| Compound | Space group | System | Functional | Remark | Result |
|---|---|---|---|---|---|
| Ag (silver) | Fm-3m | Ag-site Bi impurity at the edge dislocation (b = 1/2⟨110⟩), b = 1/2⟨110⟩, line direction ⟨112⟩, slip plane (111), defect spacing of 9.9 Å along the line | GGA-PBEsol | - | distance from Bi to its nearest atom (in the bulk) 2.94 Å; Löwdin charge of Bi (in the bulk) -0.69 e |
| InGaZnO4 in the amorphous state | - | In atom (bonded to 6 O; to 5 O without the defect; 2.85 Å from the defect) at interstitial H (charge -1; as a hydroxyl; nearest metals Ga at 2.6 Å, Ga at 2.7 Å, In at 2.9 Å, Ga at 3.0 Å and Ga at 3.4 Å) | r²SCAN | such values missed their lab check, which had only other elements; a learned potential made the glass; metals trap two of the electrons, and in HSE06 such forms are almost never as stable as charge +1; includes a lasting rearrangement of the glass | quadrupole coupling C_Q of ¹¹⁵In 312 MHz; field-gradient asymmetry η 0.33 |
| reaction Ni(dmap)2* → Ni(CH3N(CH3)CHCH(CH3)O)(dmap)* + H* on Ni/Si-terminated NiSi(111) precovered with 3.9 CH3 per nm² | - | 1.54 nm² cell, dmap: 1-dimethylamino-2-propoxide | harmonic transition-state theory on RPBE//rev-vdW-DF2 | a bond is so stretched that an adsorbate may be little more than its pieces; the layer rearranges into a higher form than its reference, and a lower one may exist; may be too fast, as any rise to the separated fragments isn't counted | log10 of the forward rate constant in s⁻¹ (200 °C) -8.6; log10 of the forward rate constant in s⁻¹ (300 °C) -4.7; log10 of the forward rate constant in s⁻¹ (400 °C) -1.9 |
| V-substituted SiGe (F-43m, 1.56% V occupancy on the Si site, 3.7×10²⁰ cm⁻³) | - | ordered alloy supercell, periodic charge-neutral doping, pristine r2SCAN lattice constants, SOC not included | r²SCAN | not checked against measurements | energy of the conduction valley at L relative to the band edge (undoped host) 0.421 eV; change on doping in the energy of the conduction valley at L relative to the band edge -0.006 eV |
| P21/c monoclinic phase of ZrO2 with Ba dopants on 6.25% of cation sites and Nb co-dopants on 12.5% | - | zero stress, one Zr26Nb4Ba2O64 special quasirandom structure (SQS) | HSE | not checked against measurements; the monoclinic phase is strongly distorted | shortest edge of the pseudocubic cell 5.167 Å; middle edge of the pseudocubic cell 5.214 Å; longest edge of the pseudocubic cell 5.437 Å |
| the reaction CH2CCH* → CH2C* + CH* on Al/Ru-terminated RuAl(110) | - | - | rev-vdW-DF2 | not checked against measurements | reaction energy (each species adsorbed separately) -0.42 eV |
| gaseous NbBr4 | - | name: niobium tetrabromide | binary-encounter-Bethe (BEB) theory on G0W0 levels//ωB97X-D3(BJ) | not checked against measurements | peak total electron-impact ionization cross section 21.7 Å²; electron energy at the peak of the ionization cross section 62 eV |
| Bi3SbTe6 | R-3m | silicon-for-tellurium substitution, ordered alloy, 6c site with 3 Bi nearest neighbors at an average distance of 3.07 Å | HSE | - | distance from the Si atom to its nearest neighbour, Te (charge +4) 2.58 Å; displacement of the Si atom from the lattice site (charge +4) 2.24 Å; distance from the Si atom to its nearest neighbour, Te (charge 0) 2.61 Å; displacement of the Si atom from the lattice site (charge 0) 0.21 Å; distance from the Si atom to its nearest neighbour, Bi (charge -2) 2.80 Å; displacement of the Si atom from the lattice site (charge -2) 0.20 Å |
| (OH + H)/Ge(100)-(2×1) (one pair per dimer, all OH on one side of the row) | - | C atom (in C2H5Zn; bonded to 2 H, C and Zn) of the adsorbed product of the step O-H* + ZnEt2 → O-ZnEt* + C2H6, adsorbed at a surface density of 0.78 × 10¹⁴ per cm² | HSE06 ΔSCF on r²SCAN+rVV10 geometries | its lab check passed, but had no case like this; the product may have lower forms | core-level C 1s binding energy (from the vacuum level of the adsorbate-free surface, calibrated to one measured line) 288.41 eV |
| an antiparallel bilayer of CdI2-type ZnBr2 on SnS2 in AbC BaC stacking | - | sites lettered from the bottom, anions in capitals, strained to a common lattice | optB86b-vdW | not checked against measurements | calculated band gap 1.51 eV |
| beta-Si3N4 | P63/m | Mg on Si's site next to Ti on Si's site, net spin 1 μB at charge +1 and 0 μB at charge 0 | r²SCAN + one-dimensional multiphonon theory with HSE06 coupling | the spin is unsure; one charge would lose its carrier to a band; depends on the cell's size; such values missed their lab check badly, and real capture can be far faster | direct multiphonon capture cross-section at 300 K (hole capture at charge 0) 6.2e-17 cm² |
| single Cr adatom on free-standing pristine monolayer h-BN under 2% biaxial tensile strain | - | - | RPBE on r²SCAN+rVV10 geometries | the same calculation in r2SCAN+rVV10 missed its lab check | binding energy (at its deepest site, against the free atom, positive if bound) -0.12 eV; energy relative to the free atom (at the transition state for passing through) 5.66 eV |